DFT results

RbNaF2(110) (P4/mmm, no. 123), t_film = 13.2 Å by r2SCAN => mean distance to the nearest neighbour 2.473 Å, distance between the film's outermost nuclei 10.91 Å, shortest distance between two atoms 2.237 Å
LiAuF6(10-10) (R-3, no. 148), t_film = 4.3 Å by PBEsol => mean distance to the nearest neighbour 1.828 Å, distance between the film's outermost nuclei 3.927 Å, shortest distance between two atoms 1.441 Å
K2TlIn(110) (F-43m, no. 216), t_film = 5.8 Å by PBE => mean distance to the nearest neighbour 3.202 Å, distance between the film's outermost nuclei 4.548 Å, shortest distance between two atoms 2.920 Å
HfTiN2 (C2/m), (010) surface, 7.7 Å film by LDA => mean distance to the nearest neighbour 2.047 Å, distance between the film's outermost nuclei 6.147 Å, shortest distance between two atoms 1.952 Å
WP2 (C2/m), (100) surface, 11.1 Å film by PBEsol => mean distance to the nearest neighbour 2.402 Å, distance between the film's outermost nuclei 9.403 Å, shortest distance between two atoms 2.233 Å
ZrTiGeSi3 (C2), (100) surface, 6.5 Å film by PBEsol => mean distance to the nearest neighbour 2.579 Å, distance between the film's outermost nuclei 4.464 Å, shortest distance between two atoms 2.506 Å
PbBi2Se4 (R-3m, no. 166), 2D form, 1 ML by rev-vdW-DF2 => mean distance to the nearest neighbour 2.952 Å, height between the outermost atoms 10.67 Å, lattice constant a 4.199 Å
SrAgNiAs2(100) (I-4m2, no. 119), t_film = 8.5 Å by PBEsol => mean distance to the nearest neighbour 2.554 Å, distance between the film's outermost nuclei 7.561 Å, shortest distance between two atoms 2.299 Å